Computed values

| compound | system | functional | Al-O Wiberg bond order (bond to the leaving group) | intrinsic atomic orbital charge on the central Al [e] | intrinsic atomic orbital charge on the leaving O [e] |
|---|---|---|---|---|---|
| second transition state (TS2) in the mechanism by which H$_{3}$PO$_{4}$ cleaves the Al–O bond of Al(OH)F(H$_{2}$O)-OAl(OH)$_{2}$(H$_{2}$O) (a cluster representing Al$_{2}$O$_{3}$) in water | 3 further explicit waters, etchant at 1 mol/L, a path on which the metal first binds the new group; at this point: Al-O breaks | ωB97M-V/SMD//B3LYP-D4 | 0.07 | 1.54 | -0.89 |